ordered ZnSe₀.₆Te₀.₄ [R3m, No. 160], neutral Se_{Te} center (site 1 of 2), 40-atom cell, from the pure elements
functional: r²SCAN
formation energy E_f: -0.63 eV

W2PtPd3 [Pmm2], (110) surface, 6.8 Å film
functional: HSE06
calculated electronic band gap: 0.00 eV

AcLaTl2Te2Se2 [P2/m]
functional: r²SCAN
transverse wave speed cT in a polycrystalline solid: 1.625 km/s
Debye temperature (elastic): 161.5 K

MgScGaS4 [Imma], P substituting for S (next to 1 Ga, 1 Mg and 2 Sc), 1 in 16
functional: PBEsol
remark: doubtful: the moment doesn't fit the electron count, so bands are partly filled on this k-mesh
total magnetization of the cell: 1.111 Bohr magnetons
maximum site-projected spin moment: 0.394 Bohr magnetons

MgFeRh4Al2 [P4/mmm], neutral Mg-on-Al antisite (site 2 of 2), 32-atom cell
functional: PBEsol
average displacement of first-nearest-neighbor atoms away from the defect site: 0.045 angstrom
maximum change in position of a host atom: 0.045 angstrom

ordered Si₀.₅Ge₀.₂₅Sn₀.₂₅ [R3m, No. 160], Bi_{Sn} center (site 1 of 2), 1 in 8
functional: PBEsol
energy of substitution: 1.09 eV

MnZn12 [Im-3]
functional: PBEsol+DMFT
maximum long-time d-shell magnetic moment in the paramagnetic phase: 2.523 Bohr magnetons
max. instantaneous d moment: 2.905 Bohr magnetons

Cu2SiSe4 [I-42m], (101) surface, 14.2 Å film
functional: vdW-DF3-opt1
remark: doubtful: it includes the strain energy of another functional's geometry
surface energy: 0.44 J/m²

Ca2Cu8Al15Pb [C2]
functional: r²SCAN
a: 10.34 angstrom
b-axis lattice constant: 8.783 angstrom
cell parameter along the c axis: 10.33 angstrom

scheelite-type YVO₄, Ir_{V} center, 25% Ir
functional: PBEsol
total magnetization of the cell: 2 Bohr magnetons
maximum site-projected spin moment: 0.823 Bohr magnetons

scheelite ScVO₄ (001), 13.2 Å film
functional: PBEsol
CBM depth below vacuum: 5.34 eV

Ru1 Ta5 W4, (110)-oriented slab, about 9 Å thick, with Co for the outermost Ru
functional: HSE06
density of states within about 0.2 eV of the Fermi energy: 0.614 states/eV per atom

As2 Ca1 Y2 (100) [P4/mbm, No. 127], 11.6 Å film
functional: HSE06
density of states within about 0.2 eV of the Fermi energy: 0.140 states/eV per atom

C1 Cr1 N2 Ti2 [I4mm, No. 107], neutral V_{N} center (next to 1 Cr and 5 Ti), 30-atom cell, from the pure elements
functional: r2SCAN+rVV10
remark: not the ground state; doubtful: it includes the strain energy of another functional's geometry
formation energy E_f: 3.07 eV

F5 Ga1 Ti1 [C2/c, No. 15], neutral Ga_{Ti} center, 28-atom cell, from the pure elements
functional: PBEsol
formation energy E_f: 4.17 eV

Pd3 S2 Sb2 [I2₁3, No. 199], neutral Sb_{S} center, 28-atom cell
functional: MS1
density of states within about 0.4 eV of the Fermi energy: 0.325 states/eV per atom

Al6 As3 P1 Sb2 [Pm, No. 6], neutral V_{Sb} center (site 2 of 2), 24-atom cell, from the pure elements
functional: r²SCAN
formation energy E_f: 3.56 eV

cubic Mg₂Ge, Nb_{Mg} center, 1 in 32
functional: optB88-vdW
remark: doubtful: the moment doesn't fit the electron count, so bands are partly filled on this k-mesh
total magnetization of the cell: 1.682 Bohr magnetons
maximum site-projected spin moment: 0.939 Bohr magnetons

Al1 Cr1 Hf1 Ru1 (110) [F-43m, No. 216], 15.4 Å film
functional: PBEsol
work function Φ: 4.41 eV

ordered Hf₀.₅Ti₀.₅VN₂ (11-20) [R3m, No. 160], 6.0 Å film
functional: PBEsol
density of states within about 0.2 eV of the Fermi energy: 0.610 states/eV per atom

Ba1 C1 F1 [C2/m, No. 12], B_{C} center, 1 in 8
functional: PBE0
calculated largest Eg near the Fermi energy: 3.147 eV
calculated E_LUMO − E_HOMO: 3.147 eV
total magnetization of the cell: 1 Bohr magnetons
maximum site-projected spin moment: 0.183 Bohr magnetons

Co1 Fe1 Ga1 Ni1 [I-4m2, No. 119], Au_{Co} center, 1 in 8
functional: SCAN+rVV10
density of states within about 0.4 eV of the Fermi energy: 0.475 states/eV per atom
degree of spin polarisation around EF: -22.16 %
total magnetization of the cell: 35.46 Bohr magnetons
maximum site-projected spin moment: 2.985 Bohr magnetons

Ba2 La1 Se4 Y1 [P2/m, No. 10], neutral Y_{Ba} center (site 1 of 2), 32-atom cell
functional: PBEsol
density of states within about 0.4 eV of the Fermi energy: 0.429 states/eV per atom

Sc1 Si1 Sm1 (001) [I4/mmm, No. 139], 7.8 Å film
functional: HSE12s
density of states within about 0.2 eV of the Fermi energy: 0.171 states/eV per atom
degree of spin polarisation around EF: 17.49 %
maximum site-projected spin moment: 5.926 Bohr magnetons

MnFeB2 [Amm2], (010) surface, 5.8 Å film
functional: HISS
density of states within about 0.2 eV of the Fermi energy: 0.141 states/eV per atom
degree of spin polarisation around EF: 41.08 %
maximum site-projected spin moment: 3.844 Bohr magnetons

La1 N2 (110) [Fm-3m, No. 225], 4.1 Å film
functional: HSE06
density of states within about 0.2 eV of the Fermi energy: 0.475 states/eV per atom

Ag1 Bi1 Pd6 [P4/mmm, No. 123], neutral Nᵢ center, 32-atom cell
functional: r²SCAN
maximum change in position of a host atom: 0.180 angstrom

Cr1 H6 K3 (110) [Fm-3m, No. 225], 8.9 Å film
functional: HSE12s
ionisation energy: 5.41 eV

ScGa2Al3N6 [P3m1], O substituting for N (site 4 of 6), 1 in 18
functional: PBEsol
calculated largest Eg near the Fermi energy: 2.350 eV
calculated E_LUMO − E_HOMO: 0.000 eV

Ag3 Au2 Y3 (10-10) [P-62m, No. 189], 19.1 Å film
functional: rev-vdW-DF2
density of states within about 0.2 eV of the Fermi energy: 0.743 states/eV per atom

low-pressure Mg₃BN₃, Pt_{B} center, 1 in 6
functional: MS-PBEl
remark: doubtful: it includes the strain energy of another functional's geometry
energy of substitution: 4.64 eV

Y2VO5 [C2/c], S substituting for O (site 2 of 5), 1 in 20
functional: HSE06
energy of substitution: 2.89 eV